Computed values

Zn2SiGeSe6 (R3), +1.5% uniaxial deformation along [0001], cell otherwise fixed / HSE06+D3(BJ) / calculated VBM–CBM gap 1.02 eV
TaRu7 (P-6m2) / LDA / calculated VBM–CBM gap 0.00 eV